DFT results

Crystal & Symmetry & Case & Functional & DOS within ~0.2 eV of E$_F$ [states/eV per atom] \\
\hline
Ir$_3$Zn & P$\bar{6}$m2, No. 187 & (11$\bar{2}$0) slab, film thickness 6.8 Å & DFT (PBEsol) & 1.372 \\